First-principles data

According to r²SCAN shifted to the HSE06 gap, trigonal silver hexacyanoferrate(III) in P-31m, no. 162 has a n∞ of 1.82, a high-frequency dielectric constant of 3.32, a n(589 nm) of 1.90, a long-wavelength birefringence of 0.150, a birefringence at a wavelength of 589 nm of 0.186 and an E_onset (direct absorption, α = 1/μm) of 2.48 eV.

At the r²SCAN+U level, CoHPO4·H2O in R-3 shows an electric field gradient Vzz at Co of 8.90 ×10²¹ V/m², a η of the EFG at Co of 0.53, an absolute value of the nuclear quadrupole coupling constant of cobalt of 90.4 MHz, a highest ν_NQR(Co) of 18.8 MHz, an electric field gradient Vzz at P of 3.64 ×10²¹ V/m² and a η of the EFG at P of 0.11.

At the r²SCAN+U level, monoclinic SrFe2F6 in C2/m, no. 12 shows an on-site magnetic moment m_Fe of 3.45 μB.

According to HSE06 hybrid DFT, monoclinic Li4PbFeO6 in C2, no. 5 has a maximum absolute local magnetic moment on Fe (atomic-sphere integration) of 3.33 μB.